First-principles data

| compound | symmetry | system | method | remark | result |
|---|---|---|---|---|---|
| a-InGaZnO (In:Ga:Zn = 2:2:1) | - | random O atom, free of defects | r²SCAN with half a core hole | such values missed their lab check; a learned potential made the glass | mean O K-edge centroid energy for 64 sites (528–548 eV window, 1 eV broadening, calibrated against the experimental ZnO peak) 538.76 eV; centroid energy Ec of the O K-edge X-ray absorption spectrum (integration window 528–548 eV, 1 eV broadening, measured ZnO peak as energy calibrant, smallest value for 64 sites) 538.13 eV; center of gravity of the O K-edge absorption spectrum between 528 and 548 eV (broadened by 1 eV, calibrated against the measured peak of ZnO, highest of 64 sites) 539.53 eV; O K-edge NEXAFS centroid variability between sites (1 SD, n = 64) 0.31 eV; centroid of the O K-edge X-ray absorption spectrum from 528 to 548 eV, broadened by 1 eV, aligned to the experimental peak of ZnO and averaged over the 11 O sites coordinated by 2 In and 1 Ga 538.57 eV; site-averaged O K-edge XANES centroid for O coordinated by 2 In + 1 Ga + 1 Zn (5 sites, range 528–548 eV, broadening 1 eV, aligned to the experimental ZnO peak) 538.89 eV |
| hexagonal lanthanum oxide | P-3m1, no. 164 | (H_i–Hf_La) defect complex, charge 0, at a 4-fold site of O, Cs symmetry, local vibrational mode: the 2nd highest of 5 | HSE06 at r²SCAN's lattice | - | harmonic frequency calculated in the 70-atom host supercell with one k-point 947 cm⁻¹ |
| CuAu-I ordered InGaAs2 | P-4m2 | Ti on Ga's site, net spin 0 μB at charge +1 and 1 μB at charge 0 | DD-r²SCAN + one-dimensional multiphonon theory with HSE06 coupling | other routes probably dominate; such values missed their lab check badly, and real capture can be far faster | direct non-radiative multiphonon capture cross-section for electrons at 300 K, defect initially in charge state +1 4.8e-17 cm²; direct MPE hole capture cross section at 300 K (initial charge 0) 1.6e-19 cm² |
| gallium phosphide (GaP) | - | Cl_P center, 1×10²⁰ cm⁻³ neutral defects, Cl displaced from the lattice site after relaxation | PBEsol (partly with r²SCAN force constants) + T-matrix and Boltzmann transport | the same calculation in r2SCAN missed its lab check; rough, as an atom is too loosely held to be harmonic | LTC at 300 K with the defect modelled solely by its mass difference ΔM 96.3 W/m·K; κ_lat at 300 K with the defect modeled as a pure force-constant perturbation 22.7 W/m·K |
| ScAl | Pm-3m, no. 221 | vacancy-mediated migration of Ti, Sc-site substitutional–vacancy pair, vacancy also on the Sc site | optB86b-vdW on r²SCAN geometries | the same calculation in r2SCAN missed its lab check; the whole cell distorts, so it may depend on the cell's size | Ea for diffusion at constant cv 1.56 eV |
| adsorbate-free Al(111) | - | band of the skeletal bend at N bonded to Al and two C (mixed with the motion of the slab's own bonds; Al-N stretch of N bonded to Al and two C; one mode per cell) at the reacting site after the step Hf(NMe2)4 → Hf(NMe2)3* + NMe2*, computational cell 1.1 nm² in area | r²SCAN+rVV10 | such values missed their lab check in r2SCAN+rVV10; the product may have lower forms | harmonic frequency 374 cm⁻¹; ω_harm (D in place of H) 324 cm⁻¹ |
| reaction IrCp(CO)* → Ir(CO)* + (Cp)* on Ir(100) | - | - | rev-vdW-DF2 | - | Ir-C bond length in the transition state (breaking bond) 2.90 Å; abs(ν_imag) at the TS, rigid slab 114 cm⁻¹; transition-state net Bader charge of the adsorbate -0.17 e; E_ZPE(TS) − E_ZPE(IS) -0.04 eV |
| germanium (Ge) | - | (F_i–Sb_Ge) defect complex, lowest-energy configuration for each charge state | DD-r²SCAN | - | P_min (q = 0), lowest principal value of the elastic dipole tensor Pij (P > 0 for expansion) 7.7 eV; middle principal value of the elastic dipole tensor Pij at q = 0 (positive = expands the crystal) 8.0 eV; largest principal value of the elastic dipole tensor in charge state 0 (positive for lattice expansion) 8.0 eV |